{"formula": "YB6 (yttrium hexaboride)", "sg": "Pm-3m, #221", "xc": "vdW-DF3-opt2", "density of states within about 0.4 eV of the Fermi level [states/eV per atom]": 0.122}
{"formula": "Zr7In", "sg": "Fm-3m, #225", "case": "neutral Zr vacancy (V_Zr) (next to 2 In and 10 Zr), 32-atom simulation cell", "xc": "DFT-PBEsol", "density of states within about 0.4 eV of the Fermi level [states/eV per atom]": 1.370}
{"formula": "TiAl3-type Pd3In", "case": "substitutional Sb impurity at the Pd site (Sb_Pd) (site 2 of 2), Sb doping level: 4.17%", "xc": "MS0", "remark": "doubtful: the average over energy may be far from the value at the Fermi level itself, and can even change the other way", "density of states within about 0.4 eV of the Fermi level [states/eV per atom]": 0.509}
{"formula": "Sc2Ir3Ga", "sg": "P-3m1", "case": "Sn substituting for Ga, 1 in 6", "xc": "r²SCAN+SOC", "density of states within about 0.4 eV of the Fermi level [states/eV per atom]": 0.375}
{"formula": "WPd8", "sg": "I4/mmm, #139", "xc": "DFT-r2SCAN", "density of states within about 0.4 eV of the Fermi level [states/eV per atom]": 0.755}
{"formula": "YPdAl5", "sg": "P4/mmm", "xc": "DFT-r2SCAN", "density of states within about 0.4 eV of the Fermi level [states/eV per atom]": 0.283}
{"formula": "TiRh3", "sg": "P63/mmc, #194", "case": "substitutional Au impurity at the Rh site (Au_Rh), on 1 of 18 sublattice sites", "xc": "DFT-HSE06", "density of states within about 0.4 eV of the Fermi level [states/eV per atom]": 0.607}
{"formula": "Ba2Au5Ge3", "sg": "P-4m2, #115", "xc": "DFT-HSE06", "density of states within about 0.4 eV of the Fermi level [states/eV per atom]": 0.285}